[r2SCAN+D4] BeHgS2 [R3m], (11-20) surface, 3.7 Å film: electron affinity (EA) = 3.81 eV
[r2SCAN meta-GGA] FeNaF3(100) surface [#62], 11.3 Å thick layer: electron affinity (EA) = 2.79 eV
[r2SCAN meta-GGA] MgAs2, (001) film, about 8 Å thick, with P for the outermost As: electron affinity (EA) = 3.36 eV
[r2SCAN meta-GGA] AgCsBr2(100) surface [#129], 10.4 Å thick layer: electron affinity (EA) = 2.89 eV
[DFT-LDA] Al2InPSb2(11-20) surface [#156], 8.5 Å thick layer: electron affinity (EA) = 4.24 eV
[HSE06 hybrid DFT] Zn2HgCdTe4(010) surface [#8], 8.8 Å thick layer: electron affinity (EA) = 3.52 eV
[r2SCAN meta-GGA] anticotunnite Li2O(010) surface, 9.3 Å thick layer: electron affinity (EA) = 0.94 eV
[HSE06 hybrid DFT] GaLaSrO4(100) surface [#107], 3.8 Å thick layer: electron affinity (EA) = 1.35 eV